| compound | symmetry | case | method | remark | result |
|---|---|---|---|---|---|
| NbW2MoB4 | Amm2 | - | MS-PBEl | - | E_f -0.49 eV per atom |
| SnGeSiN4 | Imma | - | PET-OMat-S (machine-learned potential) | - | ΘD (elastic) 763.5 K |
| F₆KNa₃Rb₂ | C2, no. 5 | - | hybrid DFT (HSE06) | - | electron effective mass m* 0.55 mₑ |
| Cd₃MgSSeTe₂ | Pm, no. 6 | - | DFT (LDA) | - | volume per atom 28.5 Å^3/atom |
| Sn2Pb3Se2Te3 | R3m | - | SevenNet-l3i5 (machine-learned potential) | - | E_f -0.42 eV per atom |
| CuGa₂Pd₂Y | P3̄m1, no. 164 | - | DFT-PBEsol | without LO-TO splitting | highest-frequency Γ mode without LO–TO splitting 227 1/cm |
| Al₃Cu₄Ti | P4/mmm, no. 123 | - | hybrid DFT (HSE06) | without LO-TO splitting | highest-frequency Γ mode without LO–TO splitting 325 1/cm |
| AgScSe₂ | I4̄2d, no. 122 | - | MS-PBEl | - | hole eff. mass (directional harmonic avg.) 1.391 mₑ |
| BrCs₂F₄OTa | I4mm, no. 107 | - | hybrid DFT (HSE06) | - | computed band-gap energy 5.40 eV |
| Ba₂C₄CaMgO₁₂ | Pm, no. 6 | - | DFT (r2SCAN) | doubtful | hole eff. mass (directional harmonic avg.) 2.337 mₑ |
| MgZn4Te4Se | I-4 | - | GLLB-SC | - | computed band-gap energy 2.33 eV |
| AlSnZnZr | Pmmm, no. 47 | - | DFT (LDA) | - | DOS near EF (about ±0.2 eV) 0.472 states/eV per atom; mean Fermi velocity ⟨vF⟩ 5.895 10⁵ m/s |
| Ca₃SeSi₃ | Cmmm, no. 65 | - | DFT-PBEsol | - | E_f -0.43 eV per atom |
| AsCdPSi | I2₁2₁2₁, no. 24 | - | DFT (r2SCAN) | - | computed band-gap energy 1.50 eV |
| AlGaSe₃ | Cc, no. 9 | - | hybrid DFT (HSE06) | - | E_f -0.85 eV per atom |
| SiGe3N4O2 | P1 | - | DFT (r2SCAN) | - | ε∞ (isotropic average) 3.816; zero-frequency electronic refractive index (directional average) 1.954 |
| AlGaS3 | Cc | - | DFT (r2SCAN) | - | electron effective mass m* 0.35 mₑ |
| CdNaPSe₄ | I4̄, no. 82 | - | hybrid DFT (HSE06) | - | computed band-gap energy 2.97 eV |
| Mg3Cu3In | R-3m | - | r2SCAN+SOC | doubtful | DOS near EF (about ±0.2 eV) 0.308 states/eV per atom |
| AgSn₂ | Fm3̄m, no. 225 | - | DFT (r2SCAN) | - | volume per atom 25.5 Å^3/atom |
| S₃TeVZr | P3m1, no. 156 | - | r2SCAN+D3(BJ) | - | DOS near EF (about ±0.2 eV) 0.438 states/eV per atom; spin polarization P close to the Fermi level 72.04 %; G_Hill 13.15 GPa; polycrystalline Young's modulus (Hill) 34.89 GPa; C11 95.23 GPa; C12 46.80 GPa |
| Cd₂Cs₂Na₂SeTe₃ | C2, no. 5 | - | DFT (r2SCAN) | - | crystal density 4.665 g/cm³; mean distance to the closest neighbouring atom 3.072 Å; unit-cell parameter a 6.731 Å; lattice parameter b 15.69 Å; cell length c 6.733 Å; lattice parameter β (conventional cell) 90.82 ° |
| ordered Hf₀.₅Zr₀.₅S₂ | P2/m, no. 10 | -3% uniaxial strain along [010], other dimensions held | HSE06+D3 | - | mean distance to the closest neighbouring atom 2.525 Å; min. Zr–1NN distance 2.534 Å; longest center-to-vertex distance in the Zr coordination polyhedron 2.559 Å |
| MgO₂Sr | P3₁21, no. 152 | - | SevenNet-0 (machine-learned potential) | - | C44 36.46 GPa; νH 0.306; longitudinal sound speed in the polycrystalline material 5.908 km s⁻¹; transverse elastic wave velocity in the polycrystal 3.125 km s⁻¹; ΘD (elastic) 414.2 K |
| Ga₂IrSc | Cmcm, no. 63 | +3% uniaxial strain along [010] | DFT (r2SCAN) | - | lowest ω_opt(Γ) (< 0 if imaginary) 60.95 1/cm |
| AlMo₄N₂Si | P6̄m2, no. 187 | - | rev-vdW-DF2 | - | DOS near EF (about ±0.2 eV) 0.928 states/eV per atom |
| V3Mo2 | R-3m | at 6 GPa | AM05 | - | volume per atom 13.5 Å^3/atom |
| NiAs-type CuSn | - | +2.4% biaxial strain in the (10-10) plane | HSE03 | - | computed band-gap energy 0.00 eV |
| Co₃FeGa₆Ru₂ | C2/m, no. 12 | - | DFT (r2SCAN) | - | volume per atom 12.3 Å^3/atom |
| InO₄P | F4̄3m, no. 216 | - | rSCAN | - | E_f -2.12 eV per atom |
| B₂Cs₆O₅S | Pm, no. 6 | - | DFT (r2SCAN) | - | E_f -1.91 eV per atom |
| Hg4SSe3 | R3m | on the lattice of Cd4SSe3 | DFT (r2SCAN) | without LO-TO splitting | highest-frequency Γ mode without LO–TO splitting 253 1/cm |